Calculated properties

* W_Zn-doped Zn₂SnO₄ (P₄₁₂₂) at 12.5% site fraction, 3.1×10²¹ W/cm³, periodic array of neutral dopants, site beside 6 O, at the undoped r2SCAN lattice, site symmetry 2, no spin-orbit coupling: r2SCAN (remark: not checked against measurements; one dopant per cell can't show mixed charge states) number of conduction electrons per impurity atom 1
* gaseous BCl3(PMe3), name: trichloro(trimethylphosphine)boron: binary-encounter-Bethe (BEB) theory on G0W0 levels//ωB97X-D3(BJ) (remark: not checked against measurements) peak position of the electron-impact ionization cross section 68 eV
* initially bare Si₀.₅Ge₀.₅(100)-p(2×2) with buckled dimers after adsorption of 6.5 O per nm², removal of one surface atom as GeO(g), 1.23 nm² cell: rev-vdW-DF2//r2SCAN+rVV10 (remark: not checked against measurements; a rebuilt layer, which a real surface needn't reach; an upper bound; one random arrangement of the alloy) E_removal (easiest site found, any ligands from the surface) 3.51 eV
* solid Fe(C8H7F3NOS)2 (C8H7F3NOS has SMILES Cc1nc(C=C([O-])C(F)(F)F)sc1C), molecular crystal, space group C2/c, 4 formula units per primitive cell: rev-vdW-DF2 crystal density 1.776 g/cm^3, lattice parameter along the unique axis 17.338 Å, lowest optic mode frequency at the Brillouin-zone centre 15 1/cm
* adsorbed SiHCl₃ on the Si-terminated (111) surface of C54-phase TiSi₂ at a N(CH₃)₂ precoverage of 3.7 nm⁻², 1.36 nm² cell: rev-vdW-DF2 (remark: this method missed its lab check on clean surfaces) adsorption energy, with more negative values meaning stronger binding -0.39 eV
* the reaction Ru(PhEt)(chd)* → Ru(chd)* + PhEt* on Ru(10-15) precovered with 5.9 O per nm², 1.69 nm² cell, PhEt: ethylbenzene, chd: 1,3-cyclohexadiene: harmonic transition-state theory on rev-vdW-DF2 (remark: this method missed its lab check on clean surfaces' barriers; the layer rearranges into a higher form than its reference, and a lower one may exist; the search may have missed a lower arrangement of the layer; may be too fast, as any rise to the separated fragments isn't counted) base-10 logarithm of the reaction probability per incident gas molecule at 300 °C, if not blocked by the layer 0.0
* β-gallium oxide, Hf_Ga-Zn_Ga, charge +1, spin 1/2, on the Ga site with 4 O at a mean 1.84 Å and the Ga site with 6 O at a mean 2.00 Å, about C1 symmetry, nucleus: O with 3 Ga at 1.87 to 2.03 Å, 2.38 Å from the atom with the most spin: r2SCAN on HSE06 geometries ¹⁷O NQCC 0.72 MHz, spin density integrated over the atom's Voronoi cell 0.274 electrons
* amorphous Ga-Zn oxide (Ga:Zn = 5:1), Ga atom (bonded to 5 O; 2.71 Å from the defect) at interstitial H (charge -1; as a hydroxyl; nearest metals Ga at 2.4 Å, Ga at 2.6 Å, Zn at 2.6 Å, Ga at 2.7 Å and Zn at 2.9 Å): HSE06 on r2SCAN geometries (remark: such values missed their lab check; a learned potential made the glass; metals trap two of the electrons; includes a lasting rearrangement of the glass) quadrupole interaction constant C_Q of the ⁷¹Ga nucleus -26.8 MHz
* vitreous La₂Si₂O₇, reaction La-O + HBr → La-Br + H-O of one molecule with one La-O bond, at one 2.64 Å bond picked as typical, with the attacked La bonded to 8 O, and the leaving O to 1 Si and 3 La at angles of 94°, 98° and 113° to the bond: PBE0-D3(BJ) on r2SCAN+rVV10 geometries (remark: the same calculation in r2SCAN+rVV10 missed its lab check on reaction energies; a learned potential made the glass; other bonds change too; the search is unsure in glasses with a metal; the molecule falls apart with no barrier; the attacked bond doesn't fully break) ΔE_rxn (vs. free molecule + empty glass, negative = favourable) -0.06 eV
* amorphous Ga-Zn oxide (Ga:Zn = 2:1), O atom (bonded to 3 Ga and 1 Zn; to 2 Ga and 1 Zn without the defect; 3.60 Å from the defect) at interstitial H (charge -1; as a hydroxyl; nearest metals Ga at 2.2 Å, Ga at 2.2 Å, Zn at 2.4 Å, Ga at 2.9 Å and Ga at 3.1 Å): LAK on r2SCAN geometries (remark: such values missed their lab check; a learned potential made the glass; metals trap two of the electrons; the sign means little, as η is near 1) ¹⁷O quadrupole coupling constant (C_Q) 1.93 MHz
* gas-phase ligand exchange between Mo(N(CH₃)₂)4 and Si₂H₆ yielding MoH(N(CH₃)₂)3 and CH₃N(CH₃)SiH₂SiH₃: r2SCAN-D4//ωB97X-D3(BJ) (remark: not checked against measurements) 298 K reaction enthalpy 35.0 kJ/mol
* diamond (carbon), substitutional vanadium impurity, charge 0, spin 1/2, about D2d symmetry, nucleus: C with 3 C at 1.50 to 1.51 Å and 1 V at 1.81 Å, 1.81 Å from the atom with the most spin, mean of 4 alike: r2SCAN on HSE06 geometries spin density integrated over the atom's Voronoi cell 0.000 electrons
* (111) surface of TiN with a full NH overlayer where the next nitrogen layer would lie, C atom (in C2H5Zn; bonded to 2 H, C and Zn) of the adsorbed product of the step N-H* + ZnEt2 → N-ZnEt* + C2H6, coverage 1.08 per nm²: PBEsol ΔSCF on r2SCAN+rVV10 geometries (remark: its lab check passed, but had no case like this; an idealized termination; the product may have lower forms; the hole is probably overscreened in this small cell) C 1s binding energy (referenced to the Fermi level, calibrated to one measured line) 284.75 eV
* Si (Fd-3m) with Be on 3.12% of the Si sites (1.5×10²¹ cm⁻³), periodic array of neutral dopants, at the undoped r2SCAN lattice, no spin-orbit coupling: HSE06 on r2SCAN geometries (remark: this method missed its lab check) rigid-band optical mass of the undoped host at the same hole density 0.430 m_0, unscreened free-carrier plasma energy from rigid emptying of the undoped host's valence bands to the same hole concentration 3.15 eV
* P21/c monoclinic phase of HfO₂ with Sr dopants on 3.12% of cation sites and Nb co-dopants on 6.25%, stress-free, one quasi-random Hf29Nb2SrO64 cell: r2SCAN+rVV10 (remark: not checked against measurements) energy difference from the polar Pca2_1 phase, E − E(Pca2_1) -37.5 meV per formula unit
* zirconium nitride (ZrN) [Fm3̄m], helium diffusing interstitially, under 1 bar of He, as if the solution stayed dilute and no compound formed: r2SCAN + harmonic transition-state theory (remark: not checked against measurements) log10 permeability in atoms/(m·s) at 100 °C -52.9, log10 permeability in atoms/(m·s) at 400 °C -22.1, log10 permeability in atoms/(m·s) at 800 °C -7.9
* a-GaZnO (Ga:Zn = 1:1), O atom (neighbours Ga at 1.84 Å (which has 3 O), Ga at 1.88 Å (4 O), Zn at 2.01 Å (3 O); 2.56 Å from the defect) at an O vacancy holding one H (charge 0; as H on metal; the missing O was bonded to 2 Ga and 2 Zn; nearest metals Zn at 1.8 Å, Ga at 2.1 Å, Zn at 2.6 Å, Ga at 2.8 Å and Zn at 3.1 Å): r2SCAN (remark: a learned potential made the glass; it may ionize in a larger cell; this form is never the stable one in HSE06) integrated s spin density within the atom's PAW sphere 0.008 electrons, α minus β p-electron population in the atom's PAW sphere 0.040 electrons
* gas-phase abstraction Ru(Me-amd)2(CO)2 + CH3 → Ru(CH3NC(CH3)NCH2)(Me-amd)(CO)2 + CH4, Me-amd: N,N'-dimethylacetamidinate: ωB97X-D3(BJ) molar reaction entropy ΔrS at T = 298 K and p = 1 bar -16.0 J/(mol K), ΔZPE of reaction 5.3 kJ/mol
* β-silicon nitride, B_Si-Si_N, on the N site with 3 Si neighbours at a mean 1.73 Å, net spin 1 μB at charge -1 and 0 μB at charge -2, in a metastable form at charge -2: HISS (remark: one charge is never the lowest (negative U); the same atoms are lower as another defect; such values missed their lab check) emission linewidth at 0 K for hole capture by the -2 charge state 0.60 eV
* amorphous Hf0.5Zr0.5O2 on amorphous SiO2, O atom (bonded to 1 Si at 1.61 Å and 1 Zr at 1.94 Å with an angle of 136°; 2.8 Å from the defect's centre; 0.4 Å into the amorphous SiO2 from the interface) at an O vacancy (charge 0; 0.3 Å into the amorphous Hf0.5Zr0.5O2 from the interface) in a stack: PBEsol ΔSCF on HSE06 geometries (remark: atoms' shifts narrowly missed their lab check; one small model of the interface; includes this model's interface dipole) O 1s core-electron binding energy shift (ΔCEBE), zeroed at the interior average of the amorphous Hf₀.₅Zr₀.₅O₂ film without the defect 0.13 eV, initial-state O 1s CLS vs. the mean line of the defect-free a-Hf₀.₅Zr₀.₅O₂ interior -0.55 eV, final-state contribution to the O 1s core-level shift relative to the mean line inside defect-free amorphous Hf₀.₅Zr₀.₅O₂ 0.68 eV
* corundum (alumina), vanadium at the aluminum position, net spin 0 μB at charge +2 and 1 μB at charge +1: HISS offset ΔQ of the potential energy curve minima for charge states +2 and +1 1.31 amu^½ Å, maximum atomic displacement between charge states +2 and +1 0.13 Å
* reaction IrCl(CO)3* → Ir(CO)3* + Cl* on Si-terminated IrSi(011) (axes b < a < c) precovered with 7.6 CH3 per nm², 1.57 nm² cell: optB88-vdW//rev-vdW-DF2 (remark: the same calculation in rev-vdW-DF2 missed its lab check on clean surfaces' barriers; the saddle has no imaginary mode on a rigid slab; the surface itself rearranges; the layer rearranges into a higher form than its reference, and a lower one may exist) ETS − E(gas-phase reactant) 0.73 eV
* wurtzite GaN [P63mc], As on N's site next to As on N's site, net spin 0 μB at charge +2 and 1 μB at charge +1: HSE06 (remark: such barriers missed their lab check, and real ones can be far lower) classical barrier for electron capture at charge state +2 (configuration-coordinate diagram) 0.39 eV, activation barrier for capture of an electron at charge +2, Marcus model 0.37 eV, classical hole-capture energy barrier from the crossing of the configuration-coordinate curves, initial charge +1 0.05 eV, hole capture barrier from Marcus theory (initial charge state +1) 0.02 eV
* gas-phase dissociative electron attachment e⁻ + LaCp2Br → LaCpBr + Cp⁻: PBE0-D3(BJ)//ωB97X-D3(BJ) (remark: not checked against measurements) thermodynamic energy threshold E_thr at 0 K 2.55 eV